Computed values

GGA-PBE run on Bi1 Li2 Nb1 O6 [P4/m] (remark: doubtful) finished: density of states within about 0.2 eV of the Fermi level = 0.037 states/eV per atom